First-principles data

Hg3MgS2Te2 in R3m, #160 (-1% (0001) biaxial strain) was studied in B3PW91, where its computed smallest direct gap equals 0.186 eV.
SnCu2Rh in C2/m, #12 was studied in DFT (LDA), where its density of states within about 0.4 eV of the Fermi level equals 0.459 states/eV per atom.
Within DFT (LDA), BTeF in P3m1, #156 (remark: doubtful: it includes the strain energy of another functional's geometry) is found to have a formation energy of -1.10 eV per atom.
Ru5Ge in P2/m (+2% uniaxial strain along [010], other dimensions held) was studied in DFT (PBEsol) (remark: doubtful: it relaxed to a cell whose proportions differ from the given one's by over 8%), where its density of states within about 0.2 eV of the Fermi level equals 1.080 states/eV per atom, its energy relative to the unstrained cell equals 6.802 meV/atom and its uniaxial stress, positive in tension equals 7.865 GPa.
SnZnNa2Cl6 in R3, #146 was studied in PET-MAD-S 1.6 (machine-learned potential), where its shear modulus (Hill average) equals 6.17 GPa, its Young's modulus (Hill average) equals 17.23 GPa, its elastic constant C11 equals 40.99 GPa, its elastic constant C12 equals 22.05 GPa, its elastic constant C13 equals 21.60 GPa and its elastic constant C33 equals 36.67 GPa.
Within DFT (PBEsol), red ZnP2 (-2.25% strain along the [001] axis, no transverse cell relaxation) is found to have an energy relative to the unstrained cell of 4.131 meV/atom and a uniaxial stress, positive in tension of -3.071 GPa.
HfTiSi2O8 in C222 (-0.75% uniaxial strain along [010]) was studied in DFT (r2SCAN) (remark: without LO-TO splitting), where its highest zone-center phonon equals 913 cm⁻¹.
Within HSE12, AgMg2BO4 in I-42m is found to have a computed smallest direct gap of 4.740 eV and a hole mass (harmonic mean over directions) of 1.258 m_e.
SnZnCuIr in I-4m2, #119 was studied in DFT (PBEsol), where its elastic constant C13 equals 137.4 GPa, its elastic constant C33 equals 263.2 GPa, its elastic constant C44 equals 70.02 GPa, its Poisson's ratio (Hill average) equals 0.343, its longitudinal speed of sound in a polycrystal equals 4.506 km/s and its transverse speed of sound in a polycrystal equals 2.206 km/s.
Within DFT (r2SCAN), InGaZnO4 in R3m (-1% uniaxial strain along [0001]) is found to have a lattice constant a of 3.321 Å, a lattice constant c of 25.51 Å, a density of 6.418 g/cm³, a mean distance to the nearest neighbour of 1.977 Å, a shortest distance from Ga to its first shell of neighbours of 1.918 Å and a longest distance from Ga to its first shell of neighbours of 1.956 Å. As measured, InGaZnO4 (R-3m) has a density of 6.1 g/cm³ (single crystal, epitaxial film, X-ray reflectivity).
CuRhHf2 in P4/mmm, #123 was studied in DFT (r2SCAN), where its density of states within about 0.2 eV of the Fermi level equals 0.906 states/eV per atom and its mean Fermi velocity equals 3.742 10⁵ m/s.
Al5PAs2Sb2 in Imm2, #44 was studied in DFT (PBEsol), where its formation energy equals -0.30 eV per atom.
Within DFT (PBEsol), GaZnTaSi in I-4m2, #119 is found to have a phonon-limited resistivity at 300 K of 35.6 μΩ cm.
TaKN2 in I-42d, #122 was studied in PET-MAD-S 1.6+D3(BJ) (machine-learned potential), where its shear modulus (Hill average) equals 22.55 GPa, its Young's modulus (Hill average) equals 59.66 GPa, its elastic constant C11 equals 113.5 GPa, its elastic constant C12 equals 28.53 GPa, its elastic constant C13 equals 40.72 GPa and its elastic constant C33 equals 67.66 GPa.
Sn2ZnCdAs4 in I-4, #82 was studied in DFT (r2SCAN) (remark: without LO-TO splitting), where its highest zone-center phonon equals 232 cm⁻¹.
Within hybrid DFT (HSE06), ZnNi2TiLa in I-4m2, #119 is found to have a computed band gap of 0.00 eV.